r²SCAN on HSE06 geometries gives a substitutional iron dopant in diamond cubic Si [Fd-3m] (charge 0, spin 2, about Cs symmetry, nucleus: Si with 3 Si at 2.34 to 2.36 Å and 1 Fe at 2.44 Å, 2.44 Å from the atom with the most spin) (remark: rough, as it's sensitive to the k-mesh; the isotropic part lacks core polarization) an isotropic ²⁹Si hyperfine parameter A_iso of 10.4 MHz and a ²⁹Si dipolar hyperfine coupling T (A∥ = a_iso + 2T) of 1.88 MHz.